DFT results

| formula | space group | system | method | remark | result |
|---|---|---|---|---|---|
| bixbyite yttrium oxide | - | Au_{i} migration, path: the lowest for long-range travel, charge +1 | r2SCAN | not checked against measurements | migration barrier 0.68 eV; migration volume (positive if pressure raises the barrier) -1.3 Å³; slope of the migration barrier with tensile biaxial strain in the (001) plane (minimum over orientations) -9 meV/%; slope of the migration barrier with tensile biaxial strain in the (001) plane (maximum over orientations) 42 meV/%; slope of the migration barrier with tensile strain under uniaxial stress along [110] (minimum over orientations) -23 meV/%; slope of the migration barrier with tensile strain under uniaxial stress along [110] (maximum over orientations) 41 meV/% |
| diffusion of the interstitial O along the coincidence interface of IrAl(110) with Ta-terminated WC-type TaN(0001) | - | 9:16 heterointerface supercell, azimuthal angle 5.9°, misfit strain of -0.4% and -4.2% accommodated in TaN | PBEsol | the same calculation in r2SCAN missed its lab check; an idealized interface | migration barrier (along [001]) 2.46 eV; migration barrier (along [1-10]) 2.46 eV; migration barrier in the easiest direction minus the bulk's 2.17 eV; migration barrier in the easiest direction minus the bulk's, plus the segregation energy -1.16 eV |
| NbSi2 (niobium disilicide) | P6222, hexagonal | iridium diffusion via vacancies, on the Nb sublattice, in a pair with one Nb vacancy | PBEsol on r²SCAN geometries | not checked against measurements; an upper bound; activation energies built on it missed their lab check | migration barrier (along [010]) 5.06 eV; upper bound on the migration barrier (in all three dimensions) 5.20 eV; top of the highest hop in which the guest moves (above the lowest guest-vacancy pair) 4.54 eV |
| Ni2Al3 | P-3m1, trigonal | osmium diffusion via vacancies, on the Ni sublattice, in a pair with one Ni vacancy | r2SCAN | not checked against measurements; activation energies built on it missed their lab check | migration barrier (within the (001) plane) 2.92 eV; upper bound on the migration barrier (in all three dimensions) 3.14 eV; top of the highest hop in which the guest moves (above the lowest guest-vacancy pair) 2.92 eV |
| Ir (iridium) | Fm-3m, cubic | calcium diffusion via vacancies, on the Ir sublattice, in a pair with one Ir vacancy | optB86b-vdW on r²SCAN geometries | not checked against measurements | migration barrier (in all three dimensions) 2.42 eV; top of the highest hop in which the guest moves (above the lowest guest-vacancy pair) 0.67 eV; solute-vacancy binding energy (positive if they attract) 0.30 eV |
| Nb2N (diniobium nitride) | P-31m, trigonal | chromium diffusion via vacancies, on the Nb sublattice, in a pair with one Nb vacancy | RPBE on r²SCAN geometries | not checked against measurements; activation energies built on it missed their lab check | migration barrier (within the (001) plane) 2.67 eV; upper bound on the migration barrier (in all three dimensions) 3.23 eV; top of the highest hop in which the guest moves (above the lowest guest-vacancy pair) 2.67 eV |
| RuSi (ruthenium monosilicide) | Pm-3m, cubic | gold diffusion via vacancies, on the Si sublattice, in a pair with one Si vacancy | RPBE on r²SCAN geometries | not checked against measurements; activation energies built on it missed their lab check | migration barrier (in all three dimensions) 1.95 eV; top of the highest hop in which the guest moves (above the lowest guest-vacancy pair) 1.95 eV |
| interstitial H hopping along the (11-21) twin boundary in WC-type TaN | - | - | r2SCAN | not checked against measurements | migration barrier (along [1-100]) 1.03 eV; migration barrier (along [11-2-6]) 1.03 eV; migration barrier in the easiest direction minus the bulk's -1.11 eV; migration barrier in the easiest direction minus the bulk's, plus the segregation energy -1.27 eV |
| diffusion of the pair of substitutional Co and a vacancy on Si sites in bulk C11b MoSi2 | - | - | r2SCAN | not checked against measurements | migration barrier 0.68 eV |
| diffusion of the interstitial O in bulk NiAl | - | - | PBEsol | the same calculation in r2SCAN missed its lab check | migration barrier 0.15 eV |
| diffusion of the pair of substitutional S and a vacancy on Ni sites along the coincidence interface of NiAl(110) with Ta-terminated WC-type TaN(0001) | - | 13:20 heterointerface supercell, azimuthal angle 16.1°, misfit strain of 1.5% and -0.6% accommodated in TaN | RPBE | the same calculation in r2SCAN missed its lab check; an idealized interface; a path might leave an antisite behind; a lower path may exist | migration barrier (along [001]) 3.51 eV; migration barrier (along [1-10]) 3.51 eV; migration barrier in the easiest direction minus the bulk's 1.03 eV; migration barrier in the easiest direction minus the bulk's, plus the segregation energy -1.30 eV |
| WC | P-6m2 | Be migration by the interstitial mechanism | optB86b-vdW on r²SCAN geometries | not checked against measurements | migration barrier (within the (001) plane) 5.15 eV; upper bound on the migration barrier (in all three dimensions) 6.57 eV; solution energy at the highest saddle (against bulk Be) 5.91 eV |
| diffusion of the interstitial O along the coincidence interface of Si-terminated CoSi2(111) with Ru(0001) | - | domain matching at 7:13 surface unit cells, 5.2° twist, Ru carrying strains of 2% and 2% | PBEsol | the same calculation in r2SCAN missed its lab check; an idealized interface | migration barrier (along [-101]) 1.51 eV; migration barrier (along [1-21]) 1.51 eV; migration barrier in the easiest direction minus the bulk's 0.62 eV; migration barrier in the easiest direction minus the bulk's, plus the segregation energy -0.15 eV |
| diffusion of the interstitial N in bulk RhAl | - | - | r2SCAN | this method missed its lab check | migration barrier 0.23 eV |
| TiTaN2 | I41/amd | Nb migration by the interstitial mechanism, an ordered alloy | RPBE on r²SCAN geometries | not checked against measurements | migration barrier (in all three dimensions) 1.80 eV; solution energy at the highest saddle (against bulk Nb) 9.72 eV; energy of the true interstitial above the lowest form, where it takes a host atom's site 0.61 eV; migration barrier as a true interstitial, never resting on a host atom's site 1.19 eV |
| NbB2 | P6/mmm | W migration by the interstitial mechanism | r2SCAN | not checked against measurements; the ideal crystal is unstable in this method; a lower path may be missing | migration barrier (within the (001) plane) 2.14 eV; migration barrier (in all three dimensions) 2.79 eV; solution energy at the highest saddle (against bulk W) 12.56 eV; migration barrier as a true interstitial, never resting on a host atom's site 1.49 eV |